Calculated properties

According to DFT (r2SCAN), intergranular diffusion of Zn along the Σ5 (310)[001] symmetrical tilt boundary in fcc Rh (remark: this method missed its lab check) has an Em of the Zn–vacancy complex on Rh sites, ∥ [001] of 0.89 eV, an Em of the Zn–vacancy complex on Rh sites, ∥ [1-30] of 0.89 eV and a zinc interstitial or interstitialcy migration barrier in the [001] direction of 1.52 eV.
According to LAK on r2SCAN geometries, an H atom (neighbours Ga at 1.71 Å (which has 4 O), Ga at 1.76 Å (4 O); nearest O at 2.31 and 2.44 Å) at interstitial H (charge -1; as H on metal; nearest metals Ga at 1.7 Å, Ga at 1.8 Å, Ga at 2.7 Å, Ga at 3.2 Å and Ga at 3.2 Å) in indium gallium oxide (amorphous, 1 In per 5 Ga) (remark: such values missed their lab check, which had only other elements; a learned potential made the glass; usually not the lowest form at this charge) has a ²H quadrupole coupling constant C_Q of -0.044 MHz and a η (EFG) of 0.82.
According to PBEsol on r2SCAN+rVV10 geometries, a Pca2_1 HfO2 (111) slab in vacuum (6 cation layers) (silicon substituted for hafnium in the surface cation layer on the positive polar side, 1 per 90 Å² (1×2) cell, each cell with 2 OH⁻ added on the positive side and 2 H⁺ on the negative, polar axis along c) (remark: not checked against measurements; sensitive to the arrangement of H) has a ΔE_vac(doped) − ΔE_vac(undoped) with ΔE_vac taken as positive minus negative polar face of 0.19 eV.
At the B3LYP-D4/C-PCM level, the intermediate in the aqueous cleavage of the Si-Si bond of Si(SiH3)(OH)2-SiH3 (a cluster model of silicon) by HF (2 further explicit waters, etchant at 1 mol/L, associative path; at this point: adduct) shows a Si–Si distance to the leaving group of 2.356 Å, a Si-F bond length (entering group) of 1.806 Å and an angle between the newly formed bond and the leaving-group bond of 86 degrees.